Calculated properties

Nb$_8$Gd$_7$LaO$_{32}$ (C2)
functional: r²SCAN
remark: the magnetic order is undecided
net magnetic moment: 0.15 μB per atom

UAgBr$_6$ (C2)
functional: r2SCAN+rVV10
remark: the magnetic order is undecided
net magnetic moment: 0.00 μB per atom

HgZnGe2As4 (I-4)
functional: r²SCAN
net magnetic moment: 0.00 μB per atom

Cd$_4$HoCa (P6/mmm)
functional: r²SCAN
remark: 4f moments left out
net magnetic moment: 0.00 μB per atom

Y$_4$Na$_5$Si$_4$O$_{16}$F (I-4)
functional: r²SCAN
net magnetic moment: 0.00 μB per atom

Ga$_8$Pd$_{16}$NbZr$_7$ (Fm-3m)
functional: r²SCAN
net magnetic moment: 0.00 μB per atom

BaLaGa3O7 (Cmm2)
functional: HSE06
net magnetic moment: 0.00 μB per atom

SnHgCu$_2$SeS$_3$ (Cm)
functional: r2SCANh
net magnetic moment: 0.00 μB per atom

In2Te5(I) (Cc)
functional: r2SCAN+rVV10
net magnetic moment: 0.00 μB per atom

Pt$_3$Sb$_4$Te$_2$ (P31m)
functional: r2SCAN+rVV10
net magnetic moment: 0.00 μB per atom

AlAgCa$_2$ (Cmcm)
functional: r²SCAN
net magnetic moment: 0.00 μB per atom

Nb$_{12}$Li$_7$O$_{24}$ (P-1)
functional: r²SCAN
remark: the magnetic order is undecided
net magnetic moment: 0.05 μB per atom

Li3Sb17S27 (P1)
functional: r2SCAN+rVV10
net magnetic moment: 0.00 μB per atom

Ga$_2$Se$_5$ (C2/m)
functional: rev-vdW-DF2
net magnetic moment: 0.00 μB per atom

Sn$_3$Zn$_4$K$_3$Rb$_3$Se$_{13}$ (R3m)
functional: HSE06+D3
net magnetic moment: 0.00 μB per atom

MgHgSe2 (I-42d)
functional: HSE06
net magnetic moment: 0.00 μB per atom

ThCu2Al5 (Immm)
functional: r²SCAN
net magnetic moment: 0.00 μB per atom

MgErCsTe$_3$ (Cmcm)
functional: r²SCAN
remark: 4f moments left out
net magnetic moment: 0.00 μB per atom

thorium(IV) nitride (Th$_3$N$_4$) (R-3m)
functional: r²SCAN
net magnetic moment: 0.00 μB per atom

MAX-phase GaZr$_2$C
functional: LDA
net magnetic moment: 0.00 μB per atom

CdHgSeS (Cc)
functional: r2SCAN+rVV10
net magnetic moment: 0.00 μB per atom

TlZr$_4$C$_3$ (P6$_3$/mmc)
functional: r²SCAN
net magnetic moment: 0.00 μB per atom

PtZn$_{16}$Si$_{15}$O$_{48}$ (P1)
functional: r²SCAN
net magnetic moment: 0.00 μB per atom

Li$_3$La$_2$B$_3$O$_9$ (P2$_1$/c)
functional: r²SCAN
net magnetic moment: 0.00 μB per atom

VS$_2$Cl$_2$ (P-1)
functional: r2SCAN+D4
net magnetic moment: 0.00 μB per atom

TiCr$_3$Te$_8$ (P-3m1)
functional: r2SCAN+rVV10
net magnetic moment: 0.64 μB per atom

lanthanum silver oxysulfide (LaAgOS) (P4/nmm)
functional: r²SCAN
net magnetic moment: 0.00 μB per atom

Ru$_3$NpY$_2$ (P4/mmm)
functional: r²SCAN
remark: the magnetic order is undecided
net magnetic moment: 0.00 μB per atom

SnNbO4 (C2/c)
functional: r²SCAN
net magnetic moment: 0.00 μB per atom

Ba$_4$GeAs$_4$ (P-43n)
functional: r²SCAN
net magnetic moment: 0.00 μB per atom

BaGd2PtO5 (P4/mbm)
functional: r²SCAN
net magnetic moment: 0.00 μB per atom

NiCsAsO$_4$ (R-3)
functional: HSE06
net magnetic moment: 0.00 μB per atom